Calculated properties

| compound | space group | system | functional | remark | isotropic ⁷³Ge hyperfine coupling a [MHz] | axial ⁷³Ge hyperfine coupling b (A∥ = a + 2b) [MHz] |
|---|---|---|---|---|---|---|
| diamond-cubic Ge | Fd-3m | Pt on Ge's site, at the measured lattice, charge -1, spin 1/2, about Cs symmetry, nucleus: Ge with 4 Ge at 2.45 Å, 6.26 Å from the atom with the most spin, mean of 2 alike | PBEsol on HSE06 geometries | not a gapped ground state in this method; sensitive to the k-mesh; rough, as it's sensitive to the k-mesh; the isotropic part lacks core polarization | -6.39 | -0.30 |